Simulation summary

HSE06 on r²SCAN geometries run on heavily Pb-doped 4H-SiC (P6_3mc) with 2.78% substitution on the Si sublattice (1.3×10²¹ cm⁻³), periodic array of neutral dopants, site beside 4 C (hexagonal), at the undoped r2SCAN lattice, site symmetry 3m, no spin-orbit coupling (remark: not checked against measurements; another form is close in energy, and other methods may prefer it) finished: doping-induced shift of the lowest sublevel of the split valence band edge = -0.398 eV, weight of the lowest split VBM level in the spectral function = 18 %, ΔE on doping of the 2nd-lowest split VBM level = 0.087 eV, weight of the second-lowest split VBM level in the spectral function = 78 %
HSE06 on r²SCAN geometries run on GaN (hexagonal, P63mc) with 6.25% P occupancy on the N site (2.7×10²¹ cm⁻³), periodic array of neutral dopants, at the undoped r2SCAN lattice, no spin-orbit coupling (remark: not checked against measurements; the valence band edge is ill-defined) finished: doping-induced shift of the lowest sublevel of the split valence band edge = -0.256 eV, weight of the lowest split VBM level in the spectral function = 56 %, ΔE on doping of the 2nd-lowest split VBM level = 0.896 eV, weight of the second-lowest split VBM level in the spectral function = 37 %
r²SCAN run on silicon-doped c-SrTiO3 (Pm-3m) (Si on 12.5% of Ti sites, 2.1×10²¹ Si atoms per cm³), periodic array of neutral dopants, at the undoped r2SCAN lattice, no spin-orbit coupling (remark: not checked against measurements) finished: doping-induced shift of the lowest sublevel of the split valence band edge = 0.000 eV, weight of the lowest split VBM level in the spectral function = 21 %, ΔE on doping of the 2nd-lowest split VBM level = 0.151 eV, weight of the second-lowest split VBM level in the spectral function = 77 %
r²SCAN run on diamond (Fd-3m structure) in which tin substitutes for 1.56% of the carbon atoms (2.8×10²¹ impurities per cubic centimeter), periodic array of neutral dopants, at the undoped r2SCAN lattice, no spin-orbit coupling (remark: not checked against measurements) finished: doping-induced shift of the lowest sublevel of the split valence band edge = -1.062 eV, weight of the lowest split VBM level in the spectral function = 31 %, ΔE on doping of the 2nd-lowest split VBM level = 0.537 eV, weight of the second-lowest split VBM level in the spectral function = 64 %